[HISS] O-deficient site (V_O) with added N close to the a-Al2O3/a-In3GaZn2O8 interface, distance from interface 2 into the amorphous In3GaZn2O8: 6.7 Å (remark: one site in one model; the defect moves or rebonds away from this site; a lower structure may be missing; not checked against measurements): dissociation energy for release of a free N atom, defect charge q = +2 in both initial and final states = 1.04 eV, dissociation energy for release of a free N atom, EF = E_CBM of a-In3GaZn2O8 = 3.39 eV
[r²SCAN] monoclinic HfO2 in P21/c, C on O's site next to C on O's site, charge -1, at a 4-fold site of O and a 3-fold site of O, C1 symmetry, atom: the other of the defect's two C, with 1 C and 3 Hf as neighbours: maximum eigenvalue of the atom's 3×3 on-site Hessian block (all other atoms frozen) = 31.8 eV/Å², on-site force constant along the intermediate principal axis (all other atoms fixed) = 24.8 eV/Å², minimum principal value of the onsite force-constant tensor Φii (all other atoms clamped) = 6.51 eV/Å²
[r²SCAN+rVV10//rev-vdW-DF2] reaction of adsorbed SiCl with adsorbed H to give adsorbed HCl and adsorbed Si on the (111) surface of NiSi terminated by both Ni and Si (remark: the same calculation in rev-vdW-DF2 missed its lab check): reaction barrier referenced to the separately adsorbed reactants = 1.91 eV
[rev-vdW-DF2] reaction Ru(Me-amd)2(CO)2* → Ru(CH3NC(CH3)NCH2)(Me-amd)(CO)2* + H* on Ru(0001), Me-amd: N,N'-dimethylacetamidinate (remark: this method missed its lab check): reaction barrier measured from the adsorbed reactant = 0.65 eV, transition-state energy referenced to the vapour-phase reactant = -2.99 eV
[ωB97M-V/SMD//B3LYP-D4] the aqueous cleavage of the Ge-Si bond of GeH2(SiH3)-SiH3 (a cluster model of SiGe) by two HF, 3 further explicit waters, etchant at 1 mol/L, its parts already together, direct path with no adduct (remark: this method missed its lab check): relative electronic energy of the pre-reactive complex (separated reactants set to zero) = -21.2 kJ mol⁻¹, electronic energy of the transition state relative to the separated reactants (Ge-F forms, Ge-Si breaks and 4 H transfers) = 133.5 kJ/mol, Eel(product complex) − Eel(separated reactants) = -22.8 kJ mol⁻¹
[r²SCAN] N occupying the oxygen site in a-In2O3, O site, d(O–In) = 2.06, 2.08, 2.19, 2.24 Å in the pristine structure (remark: a learned potential made the glass; not checked against measurements, and a related check on crystals missed; a single hole may be bound too weakly; one site in one model): E_CBM - E(0/+) = 0.45 eV, E_CBM - E(−/0) = 0.33 eV, E(0/+) - E_VBM = 0.69 eV, E(−/0) - E_VBM = 0.81 eV
[harmonic transition-state theory on RPBE//rev-vdW-DF2] reaction CH3CH(CH3)NCH(O)CHNCH(CH3)CH3* → iPr-dad* + O* on Ni(111), iPr-dad: 1,4-diisopropyl-1,4-diazabutadiene: log₁₀ of the forward rate constant kf (s⁻¹) at 200 °C = 6.7, log₁₀ of the forward rate constant kf (s⁻¹) at 300 °C = 7.8, log₁₀ of the forward rate constant kf (s⁻¹) at 400 °C = 8.6, common logarithm of the rate constant of the back reaction in s⁻¹ per site, at 300 °C and unit coverages = -0.9
[DD-RSH-CAM] cubic yttrium(III) oxide in Ia-3, cubic, molybdenum in an interstitial position (remark: a lower state may be missing; this method missed its lab check on levels): spectral width of the emission at room temperature (h⁺ capture, initial q = +2) = 0.66 eV
[ωB97M-V/SMD//B3LYP-D4 with no outer waters] [Pd(C2H4NO2)(H2O)2]+ in aqueous media, square planar, singlet, ligand bound by 1 amine N and 1 carboxyl O; ligand, in any protonation state: glycinate (remark: a structure keeps a stray imaginary mode): E(HOMO) = -10.255 eV, LUMO energy (may be a diffuse state) = -0.275 eV, solvation energy ΔE_solv in implicit solvent = -381.9 kJ mol⁻¹, electric dipole moment with respect to the center of mass = 15.88 D
[r²SCAN-D4//ωB97X-D3(BJ)] e + Zn(SiH3) → Zn+ + SiH3- + e (ion-pair production, gas phase) (remark: not checked against measurements): reaction threshold energy from thermochemistry at 0 K = 8.85 eV
[RPBE on rescaled r²SCAN geometries] Cu in Fm-3m, free-standing 3.1 nm thick (111) film, 15 atomic layers (remark: not checked against measurements): E − E_bulk per atom at 0 K = 0.053 eV/atom, excess energy per unit nominal surface area at 0 K = 1.10 J m⁻²
[r²SCAN+rVV10 on rev-vdW-DF2 geometries] clean tungsten (110) surface, ordered monolayer of the amine C12H27N (R-NH2 → RNH2*, R = dodecyl), areal density 3.54 nm⁻², 1-molecule supercell (remark: not checked against measurements): SAM formation energy per molecule vs the unfunctionalized surface and gas-phase precursor (negative if exothermic) = -2.27 eV, work function of the bare surface = 5.02 eV
[rev-vdW-DF2] surface reaction Si3H8(ads) + F(ads) → SiH3SiH2SiH2(ads) + HF(ads) on Si-terminated C49 TiSi2(021) (a < c < b setting) (remark: this method missed its lab check; an adsorbate has partly split; the surface itself rearranges; a lower path, on which other bonds change too, may exist; a much lower path may exist): reaction barrier referenced to the separately adsorbed reactants = 2.25 eV
[r²SCAN+rVV10] one Rh atom on a free-standing octahedral (1T) HfSe2 monolayer missing one Se atom from its upper face, transition state for permeation through the layer (remark: the spin state depends on the k-mesh): local magnetic moment on the Rh atom from Hirshfeld partitioning = 0.20 μB, total spin moment M_tot = 1 μB
[LAK on r²SCAN geometries] amorphous InGaZnO_x (In/Ga/Zn molar ratio 2/1/2), In atom (neighbours O at 2.10, 2.12, 2.20, 2.21, 2.24 and 2.35 Å; nearest metal In at 3.14 Å; 2.74 Å from the defect) at interstitial H (charge +1; as a hydroxyl; nearest metals In at 2.5 Å, Ga at 2.7 Å, In at 2.7 Å, In at 2.9 Å and Ga at 2.9 Å) (remark: such values missed their lab check, which had only other elements; a learned potential made the glass): C_Q(¹¹⁵In) = 173 MHz, EFG asymmetry parameter η = 0.32
[HSE06] interstitial carbon close to the interface of SiO2 with the (1-100) face of 4H-SiC, 0.2 Å into the 4H-SiC from interface 1, bonded to 1 C + 1 O at charge +2, bonded to 1 C + 1 O + 1 Si at charge -4 (remark: one site in one model; its depth differs with its charge): total spin magnetisation in charge state -1 = 1 μB, C–O bond length, the shortest bond of the C atom, in charge state -1 = 1.182 Å, intrinsic atomic orbital (IAO) partial charge of C in charge state -1 = 0.27 e, Hirshfeld spin on the main spin-bearing atom, C, q = -1 = 0.47 μB
[r²SCAN+rVV10] isolated Ru adatom on Mo(211) (remark: this method missed its lab check on barriers; the program warned about an electronic state; the slab's magnetism may be an artefact): lowest hopping diffusion barrier = 0.606 eV, adatom migration barrier for hopping in the second most favourable direction = 1.796 eV, barrier for replacement of a surface-layer atom by the adatom (exchange process) = 1.411 eV
[PBEsol ΔSCF on r²SCAN geometries] HfZrO4 in Pc, interstitial N, polar orthorhombic phase, Hf and Zr in alternate (001) planes, charge -1, on the O site with 2 Zr at 2.04 to 2.16 Å and 1 Hf at 2.13 Å, atom: Hf with 7 O at 2.04 to 2.87 Å and 1 N at 2.15 Å, 2.2 Å from the defect (remark: such values missed their lab check, which had only other elements; the frozen core may make Hf's shifts 10 to 20% too large): Hf 4f core-level shift relative to the perfect crystal = -0.37 eV
[HSE06-D3//r²SCAN+rVV10] CH2 on the bare p(2×2)-reconstructed Ge(100) surface with buckled dimers, coverage 0.78 per nm², reacted: its C on 2 Ge, inserted into a surface bond, and in the surface 1 Ge-Ge bond opened (remark: the same calculation in r2SCAN+rVV10 missed its lab check; other products may be lower): adsorption energy with surface reaction, referenced to the gas-phase molecule (exothermic negative) = -4.18 eV
[r²SCAN+rVV10//rev-vdW-DF2] H2O2 adsorbed on Rh(111) (remark: the same calculation in rev-vdW-DF2 missed its lab check on binding energies; some starts fell apart, so it may be short-lived; the slab's lower magnetic state isn't used): Gibbs free energy change on adsorption (harmonic) at 200 °C and 10 Pa = 0.31 eV, Gibbs free energy change on adsorption (harmonic) at 300 °C and 10 Pa = 0.53 eV, Gibbs free energy change on adsorption (harmonic) at 400 °C and 10 Pa = 0.75 eV
[r²SCAN+rVV10] SiO2 (amorphous, low density), one HF molecule (remark: not checked against measurements; the glass is a bond-switching model; in some cells one of the path's saddles is unconfirmed, so the barrier may be too low, or a lower path may be missing): median permeation activation energy EP (5 cells, maximum along the most favorable pathway through the glass, measured from the free gas) = -0.23 eV, median ZPE-corrected permeation barrier over 5 cells, from the free gas to the highest point of the easiest path through the amorphous network = -0.19 eV, diffusion energy barrier ΔE_diff (top of the easiest pathway through the glass, with the lowest-energy site as zero), median value for 5 cells = 0.31 eV, migration energy Em including zero-point energy (highest point of the easiest path across the glass, relative to the most stable site, 5-cell median) = 0.26 eV
[HSE06] an adatom of Mo on free-standing monolayer 2H-MoSe2 (remark: a charge is only barely stable): favoured charge state q for EF in the middle of the gap = 1 e, maximum stable charge state = 1 e, lowest accessible stable charge state q = -1 e
[r²SCAN+rVV10] Ag(111) with 3.5 Cl per nm² on its terrace, etch step *AgCl + *Cl → AgCl2(g) (the Ag is an adatom, and takes Cl from the terrace), 1.15 nm² cell (remark: not checked against measurements; the open-shell product is less sure): ΔEr for forming the separated products = 3.67 eV, energy to desorb the gaseous product from its lowest-energy adsorbed form found = 3.99 eV
[B2GP-PLYP-D3(BJ)//ωB97X-D3(BJ)] electron-induced heterolytic cleavage NbS2 → NbS⁺ + S⁻ in the gas phase (remark: not checked against measurements; spin-contaminated): reaction threshold energy from thermochemistry at 0 K = 10.43 eV
[transition-state theory on r²SCAN+rVV10] a-Si3N4 with an areal density of 4.3 per nm² for NH2 and 4.3 per nm² for NH, reaction C2H5S2* + H* → ethanedithiol at a full inhibitor layer of 1,2-ethanedithiol (bound by ethanedithiol + NH2* → C2H5S2* + NH3; 3.4 per nm²), lateral cell area: 1.16 nm² (remark: this method missed its lab check on layers' densities and losses; a lower path may exist; its edge-sharing tetrahedra may be unusually reactive; one patch of a glass that a learned potential made; the products lie above the transition state; the reference surface relaxed to a lower form; the slab has a lower form; with estimated vibrations): forward Arrhenius parameter lg(A/s⁻¹) at 250 °C = 12.4, log10 of the forward rate constant in s⁻¹ at 250 °C = -9.8
[HSE06] wurtzite Zn0.67Mg0.33O with aluminum substituted on 12.5% of cation sites and a compensating cation-vacancy concentration of 6.25% of cation sites, fully relaxed, single Zn23Mg16Al6O48 SQS, single domain (remark: not checked against measurements): e33 = 1.47 C/m², e31 = -0.55 C/m², e15 = -0.39 C/m², e31,f piezoelectric coefficient of a substrate-clamped film = -1.33 C/m²
[transition-state theory on optB88-vdW//r²SCAN+rVV10] pristine Pt(111), reaction Ru(tmm)(CO)3 → C7H5O3Ru* + H* (by C-H scission; Ru(tmm)(CO)3 = tricarbonyl(trimethylenemethane)ruthenium) at a full inhibitor layer of acetylacetone (enol) (bound by Hacac → C5H7O2* + ½ H2; 2.4 per nm²), in-plane cell area 1.67 nm², pressure of the gas 10 Pa (remark: not checked against measurements; assumes that the H is carried off; with estimated vibrations): log10 of the net rate per site in s⁻¹ at 150 °C, for this reaction in the absence of competing ones = -27.4, log10 of the net rate per site in s⁻¹ at 250 °C, for this reaction in the absence of competing ones = -22.6, log10 of the net rate per site in s⁻¹ at 350 °C, for this reaction in the absence of competing ones = -19.2
[HSE06-D3(BJ)//r²SCAN+rVV10] glassy AlF3, reaction Al* + 3 F* + 3 SiI4(g) → Al vacancy + AlI3(g) + 3 SiFI3(g) at a top Al atom (originally bonded to 5 F), lateral cell area of 1.39 nm² (remark: r2SCAN+rVV10 missed its lab check on which materials etch; one site of one small amorphous model): net reaction energy per atom removed = 3.37 eV
[r²SCAN] amorphous InGaZnO_x (In/Ga/Zn molar ratio 3/1/2), In atom (bonded to 5 O; 2.57 Å from the defect) at interstitial H (charge +1; as a hydroxyl; nearest metals Zn at 2.3 Å, Zn at 2.4 Å, In at 2.6 Å, In at 2.6 Å and In at 2.8 Å) (remark: such values missed their lab check, which had only other elements; a learned potential made the glass): C_Q(¹¹⁵In) = -249 MHz, EFG asymmetry parameter η = 0.20
[r²SCAN with HSE06 band edges] ZnInGaO4 in R3m, Hf on Ga's site, in the growth that favours it most, with chemical potentials relative to the elements of -5.26 eV for Hf and -0.8 eV for Ga (remark: not checked against measurements): formation energy E_f of the defect with charge +1 for a Fermi level at the top of the valence band = -1.93 eV, formation energy for EF in the middle of the band gap = -0.42 eV
[HSE06+rVV10 on r²SCAN+rVV10 geometries] one Sr atom on unsupported monolayer h-BN with one missing N atom, adatom arriving from the upper side, at its relaxed position, 71-atom periodic layer: HOMO energy referenced to vacuum at the atom-bearing face = -3.35 eV, E_LUMO vs. vacuum level on the side with the atom = -2.30 eV
[transition-state theory on r²SCAN-D4//PBE0-D3(BJ)] gas-phase reaction VCl4 + NH3 → VCl3(NH2) + HCl (remark: not checked against measurements; the barrier from the reactants' complex may be much higher): log10 of the rate per molecule in s⁻¹ at a co-reactant partial pressure of 100 Pa and 200 °C = -3.4, log10 of the rate per molecule in s⁻¹ at a co-reactant partial pressure of 100 Pa and 300 °C = -2.2, log10 of the rate per molecule in s⁻¹ at a co-reactant partial pressure of 100 Pa and 400 °C = -1.4